Task: estimate the r²SCAN+rVV10 on rescaled r²SCAN geometries result for carbon interstitial migration in WSi₂ (space group I4/mmm, No. 139) (remark: not checked against measurements).
Answer: E_m in the (001) plane (w/o ZPE) 0.82 eV and ZPE-corrected (001) in-plane migration barrier (ZPE from r2SCAN) 0.79 eV